Q: What does r2SCAN+rVV10 give for Bi4/MoS$_2$ monolayer, freestanding, with 1 in 16 top S atoms vacant (putative global minimum, unreacted with the surface) (remark: this method missed its lab check)?
A: The per-atom atomization energy of the supported cluster, to free atoms and the bare surface is 2.28 eV.